Calculated properties

adsorbed CH2CHCH2 on the Si-terminated (111) surface of NiSi2 at a preadsorbed Si coverage of 2.6 atoms nm⁻², slab area 1.15 × 10⁻¹⁴ cm² per cell; RPBE//rev-vdW-DF2 (remark: the same calculation in rev-vdW-DF2 missed its lab check on clean surfaces); reaction energy of formation from gaseous CH4 and gaseous H2 3.37 eV; change in adsorption energy relative to the clean surface (positive = weaker binding) 0.21 eV
inward diffusion of P at the Si/Ti-terminated Ti5Si3(0001) surface, 2.1 P atoms/nm², from its most stable site on the surface to that up to 2.15 Å deep; RPBE + harmonic transition-state theory on rescaled rev-vdW-DF2 geometries and vibrations (remark: not checked against measurements); log₁₀[k(200 °C)/s⁻¹] -11.5; log₁₀[k(300 °C)/s⁻¹] -7.3; log₁₀[k(400 °C)/s⁻¹] -4.4
the gas-phase protolysis WOCl4 + PH3 → WO(PH2)Cl3 + HCl; CCSD(T)//ωB97X-D3(BJ) (remark: the same calculation in ωB97M-V missed its lab check on activation energies; its basis overbinds saddles with such heavy atoms, so the barrier is probably too low); enthalpy of the singlet transition state relative to the separated reactants at 298 K 68.5 kJ mol⁻¹
aqueous ligand exchange reaction [Hf(C2O4)(OH)4]²⁻ + C2H2O4 → [Hf(C2O4)2(OH)2(H2O)]²⁻ + H2O, ligand, in any protonation state: oxalate; ωB97M-V/C-PCM//B3LYP-D4 with no outer waters (remark: not checked against measurements, and ωB97M-V/SMD's mean absolute error on binding constants is 9.3 log units); logarithmic equilibrium constant log K at 25 °C 19.5
Ge(100)-(2×1):H with one H per dimer atom, etch step (*Ge)2GeBr2 → the surface without it + GeBr2(g) (GeBr2 leaving; once the site has reacted with 1 HBr), simulation box with 1.28 nm² in-plane area; r2SCAN+rVV10 (remark: this method missed its lab check on barriers; a lower path may exist; no saddle was found); activation energy E_a 2.54 eV
alpha-Al2O3 (R-3c), interstitial Rh atom, charge +2, spin 1/2, about Ci symmetry, nucleus: Al with 6 O at 1.82 to 1.99 Å, 3.73 Å from the atom with the most spin, mean of 2 alike; DD-PBE0 on HSE06 geometries; quadrupole coupling constant C_Q(²⁷Al) -3.97 MHz; spin density integrated over the atom's Voronoi cell 0.003 electrons
missing O atom with H added, near the boundary of amorphous Al2O3 on amorphous SiO2, at a depth of 2.6 Å in amorphous Al2O3 from interface 1; HSE06 (remark: one site in one model; includes a wider rearrangement of the stack; an unsure charge correction; not checked against measurements); binding energy (positive if bound) relative to interstitial H 2.1 Å into the amorphous Al2O3, Fermi level at the CBM of amorphous Al2O3 -0.35 eV
bilayer with ZrSe2 below and SnSSe above, AbC BaC stacking, SnSSe layered S-Sn-Se from the bottom, stacking listed bottom to top, anions in uppercase, layers strained to a common in-plane lattice constant; rev-vdW-DF2 (remark: not checked against measurements); valence-band maximum (VBM) vs. vacuum above the slab -5.559 eV; E_C − E_vac,top -5.367 eV
elementary step SiH2I2* → SiHI2* + H* on the Pt-precovered (17.7 per nm²) Si-terminated PtSi(011) surface, axes b < a < c, slab area 1.58 × 10⁻¹⁴ cm² per cell; RPBE//rev-vdW-DF2 (remark: a pose with a barely broken bond is lower; an adsorbed state may be short-lived; the saddle is mainly another motion than the bond's breaking); activation barrier for the back reaction starting from separately adsorbed products 1.25 eV
wurtzite AlN (P63mc), complex formed by a S-for-N substitution and a Ti-for-Al substitution, charge state 0, S = 1, approximately C_3v symmetry; HSE06; total aluminum spin population 0.22 electrons; total nitrogen spin population 0.22 electrons; total sulfur spin population 0.07 electrons; total titanium spin population 1.48 electrons
(2×1) O/W(110) surface (1/2 ML O in 3-fold hollows) with an additional 3.5 adsorbed F per nm², removal of one surface atom as WO2F2(g), periodic surface cell, 1.13 nm² in area; rev-vdW-DF2//r2SCAN+rVV10 (remark: not checked against measurements; an upper bound); E_removal (easiest site found, any ligands from the surface) 6.95 eV
unpassivated clean GaAs(110) surface, reaction Zn(CH3)2(g) → ZnCH3* + CH3* (dissociative adsorption; ZnCH3 goes to the As atom and CH3 to the Ga atom) at two top atoms that face each other across a trough (bare Ga and bare As), slab model with a 1.35 nm² lateral cell; r2SCAN+rVV10; d(Zn–As) at the TS (bond formed) 2.72 Å; d(C–Ga) at the TS (bond formed) 2.24 Å; d(Zn–C) at the TS (bond cleaved) 2.06 Å; lower bound on the imaginary vibrational wavenumber of the transition state 181 cm^-1
(2×2)-O_hcp/Ru(0001) at θ_O = 0.25, Mo atom (bonded to 3 C, and to O and 3 Ru of the surface) of intact adsorbed Mo(C6H6)2, adsorbed at an areal density of 0.99/nm²; r2SCAN ΔSCF on r2SCAN+rVV10 geometries (remark: not checked against measurements; partly dissociated, with a bond stretched by over 18%; at best metastable, as a reacted form is lower; a bond of the surface opens; less sure for a transition metal in a compound); shift in Mo 3d5/2 core ionisation energy (binding energy plus adsorbate-free surface work function) relative to molybdenum attached to 12 C in Mo(C6H6)2 gas 0.87 eV; molybdenum 3d5/2 chemical shift (initial-state part, relative to molybdenum bonded to 12 C in Mo(C6H6)2 vapour, after adding the work function of the surface without adsorbates) 3.75 eV; final-state (FS) term of the Mo 3d5/2 CLS (ref. Mo bound to 12 C in Mo(C6H6)2 gas, adsorbate-free surface WF added) -2.88 eV
CoAl (Pm-3m), Ar trapped at a vacancy of Co, Ar next to 8 Al and 6 Co; r²SCAN (remark: run without spin, though r2SCAN would give the crystal moments; rough, from a coarse k-mesh); V_rel 14.8 Å3
hydroxylated monoclinic ZrO2(001), with 7.5 bridging OH per nm², reaction O-AlMeCl* + H2O → O-AlCl(OH)* + CH4 (co-reactant's ligand exchange; following O-H* + AlMe2Cl → O-AlMeCl* + CH4; the grafted Al is bonded to two O and one OH of the surface), 1.07 nm² cell; r2SCAN+rVV10; pre-reaction HOMO level of the slab relative to E_vac -6.78 eV; lowest unoccupied eigenvalue of the slab prior to the step (E_vac = 0) -3.16 eV; change in outward dipole moment per cell from the initial surface to the transition state 0.20 e Å
polar orthorhombic (Pca21) Hf0.5Zr0.5O2 with Ti on 12.5% of the cation sites, (001) film at +2% biaxial strain, one quasi-random Hf14Zr14Ti4O64 cell, uniform polarization reversal with oxygen crossing the cation planes, through Pbcm; r2SCAN+rVV10 (remark: not checked against measurements); barrier height for polarization switching 147.4 meV per formula unit; E_reversed − E_initial (dopants fixed in place) 0.7 meV per formula unit; spontaneous polarisation along c, taken as half the switched charge 80.2 μC/cm2
bare β-Ga2O3(010), ordered monolayer of the carboxylic acid C13H26O2 (R-COOH → RCOO* + H*, R = dodecyl, H* on a surface anion), 4.37 molecules per nm², 3 per cell; rev-vdW-DF2; number of gauche dihedrals in the tail chains 0 per cell; mean count of surface attachment bonds 1.67 per molecule; mean d(O_mol–Ga_surf) 2.01 Å
In-Ga-Zn oxide (amorphous, 1:2:1 metal atomic ratio), O atom (bonded to 1 In and 2 Ga; 3.02 Å from the defect) at interstitial H (charge -1; as H on metal; nearest metals Ga at 1.6 Å, In at 2.1 Å, Zn at 2.9 Å, Zn at 3.4 Å and Zn at 3.4 Å); r²SCAN (remark: such values missed their lab check; a learned potential made the glass; usually not the lowest form at this charge; includes a lasting rearrangement of the glass); ¹⁷O quadrupolar coupling constant C_Q 3.67 MHz; quadrupolar asymmetry parameter η_Q 0.74
interstitial oxygen near the HfO2/Si(001) heterointerface, 0.6 Å into the Si from interface 2, the lower (001) face of Si against HfO2, bonded to 2 Si at charge 0, bonded to 1 Hf + 1 Si at charge -2, Fermi level at the VBM of Si, against O2 molecules; HSE06 (remark: one site in one model; its rebonding leaves an atom further out short of a bond; its depth differs with its charge; not checked against measurements); defect formation energy E_f for q = -2 -0.99 eV
Si (Fd-3m), gallium on the silicon site at the undissociated 60° dislocation, Burgers vector 1/2⟨110⟩, line along ⟨110⟩, glide plane (111), core structure: glide set, with a 5/7 ring and its core atoms paired along the line, one defect per 15.4 Å of line; r²SCAN; shortest bond length of Ga at the dislocation core in the -1 charge state 2.41 Å; Löwdin charge on Ga at the dislocation core in charge state -1 -0.22 e; distance from the dislocation core center to the most stable site, q = -1 3.7 Å; Voronoi excess volume, before segregation, of its most favourable core site at charge -1 13.2 %
scandium- and chlorine-doped TiO2 anatase (1 Sc in place of titanium and 1 Cl in place of oxygen in 16 formula units), most favorable arrangement found, cell and ions relaxed, space group Pm, axes referred to ideal anatase, a ≤ b; LDA (remark: not checked against measurements); a-axis length 3.754 Å; lattice constant b 3.796 Å; unit cell parameter c 9.532 Å; cell volume divided by the number of formula units 33.96 Å3; maximum deviation of the cell angles from 90° 0.3 degrees
In-Ga-Zn oxide (amorphous, 1:1:2 metal atomic ratio), O atom (neighbours Ga at 1.81 Å (which has 4 O), Zn at 1.95 Å (4 O), In at 2.05 Å (5 O)), quenched, defect-free, sample ID 6, 1 eV broadening applied, energy calibrant: measured ZnO peak; LAK with a full core hole on r2SCAN geometries (remark: not checked against measurements; a learned potential made the glass); peak absorption cross section at the oxygen K edge (1st peak out of 3) 0.61 Mb; peak absorption cross section at the oxygen K edge (2nd peak out of 3) 0.85 Mb; σ_peak (O K-edge XAS, peak 3 of 3) 0.80 Mb
gas-phase reaction W(CO)5(PF3) → W(CO)4(PF3) + CO; a collision-limit estimate on ωB97M(2)//PBE0-D3(BJ) (remark: not checked against measurements); log10(k∞,max/s⁻¹) at 200 °C -3.6; log10(k∞,max/s⁻¹) at 300 °C 0.3; log10(k∞,max/s⁻¹) at 400 °C 2.9
amorphous HfO2 and amorphous SiO2 between TiN(001) electrodes with 1.7 more O per nm², O atom (bonded to 2 Si at 1.59 to 1.66 Å with an angle of 166°; 2.2 Å from the defect's centre; 4.0 Å into the amorphous SiO2 from the electrode's outer plane) at an O vacancy (2.0 Å into the amorphous SiO2 from the electrode's outer plane) in a stack; LAK ΔSCF on r2SCAN geometries (remark: atoms' shifts narrowly missed their lab check; one small model of the interface; the stack has a lower, rebuilt form; the oxide's binding energies are probably too high); O 1s core-electron binding energy (CEBE) from the Fermi level, with one-line calibration to experiment 531.73 eV
Si–N bond-breaking reaction between H2SO4 and Si(OH)3-NH2 (silicon nitride in the cluster approximation) under aqueous conditions, with 3 extra water molecules treated explicitly, 1 mol L⁻¹ preassembled etchant, via an associative pathway; ωB97M-V/C-PCM//B3LYP-D4 (remark: this method missed its lab check; the change with temperature is unreliable; ωB97M-V's Si-N barriers are far below those from measured etch rates); per-bond log10 TST rate (rate in s⁻¹) for 1 M preassociated etchant at T = 160 °C 11.1
the reaction Ni(CH3N(CH3)CH2CHN(CH3)CH3)Cl2* → NiCl2* + CH3N(CH3)CH2CHN(CH3)CH3* on Ni-terminated δ-Ni2Si(100) (axes b < a < c); harmonic transition-state theory on r2SCAN+rVV10//rev-vdW-DF2 (remark: the same calculation in rev-vdW-DF2 missed its lab check on barriers); lg(k_fwd/s⁻¹) at 200 °C 11.0; lg(k_fwd/s⁻¹) at 300 °C 11.3; lg(k_fwd/s⁻¹) at 400 °C 11.5; log₁₀(k_−1/s⁻¹), reverse step, per site with θ = 1 for each reacting adsorbate, T = 300 °C 7.3
sphalerite-type ZnS(110) with a 2:1 mix of molecular and dissociated (SH + H) H2S, totaling one molecule per surface Zn, band of the S-H stretch of SH bonded to Zn (one mode per cell) at the reacting site before the step S-H* + HfCl4 → S-HfCl3* + HCl, computational cell 1.2 nm² in area; rev-vdW-DF2 (remark: not checked against measurements); integrated IR absorption intensity per cell, polarised along the surface normal 0.2 km/mol
reaction HI* → H* + I* on Mo(110) precovered with 2.3 (Cp) per nm², slab area 1.75 × 10⁻¹⁴ cm² per cell; harmonic transition-state theory on optB88-vdW//rev-vdW-DF2 (remark: the same calculation in rev-vdW-DF2 missed its lab check on clean surfaces' barriers; the saddle is mainly another motion than the bond's breaking); lg(k_fwd/s⁻¹) at 200 °C 12.5; lg(k_fwd/s⁻¹) at 300 °C 12.6; lg(k_fwd/s⁻¹) at 400 °C 12.6; log₁₀(k_−1/s⁻¹), reverse step, per site with θ = 1 for each reacting adsorbate, T = 300 °C -8.8
HfZrO4 (Pc), complex formed by a C-for-O substitution and a Si-for-Hf substitution, polar orthorhombic phase, Hf and Zr in alternate (001) planes, charge +1, spin 1/2, on the O site with 2 Hf and 1 Zr at a mean 2.11 Å, about C1 symmetry, nucleus: C with 1 O at 1.44 Å, 1 Si at 1.85 Å and 1 Zr at 2.45 Å, part of the defect and with the most spin; r2SCAN on HSE06 geometries; spin density integrated over the atom's Voronoi cell 0.746 electrons
ZnInGaO4 (R3m), Ba-for-Ga substitution; HSE06; d_min(Ba–O), q = +1 2.32 Å; magnitude of the Ba displacement from its lattice site for defect charge +1 0.36 Å
ScAl (Pm-3m), unsupported (110) film with a thickness of 2.39 nm, made, at 300 K, for charge transport in the [1-10] direction in a slab of 10 atomic planes; r²SCAN (remark: not checked against measurements); Sharvin conductance per width G_Sh/W at a Fermi-level offset of -0.2 eV 11.9 G₀/nm; Sharvin conductance per width G_Sh/W at a Fermi-level offset of -0.1 eV 11.4 G₀/nm; Sharvin conductance per width G_Sh/W at a Fermi-level offset of +0.1 eV 11.9 G₀/nm; Sharvin conductance per width G_Sh/W at a Fermi-level offset of +0.2 eV 12.5 G₀/nm
substrate-free Hf0.5Zr0.5O2 film 6 cation layers thick, cut parallel to the (101) plane of the tetragonal P42/nmc crystal, orientation referred to a 3.6 × 3.6 × 5.2 Å cell, alternate Hf and Zr planes, clean slab, 2 Dy replacing Hf and 1 O vacancy per 45 Å² lateral cell, dopants in the second cation plane; r2SCAN+rVV10 (remark: this method missed its lab check; the doped film is only metastable with the dopants in the middle; includes a rearrangement of a face with the dopants in the middle); E_seg of Dy from mid-film, negative = favorable -0.509 eV per Dy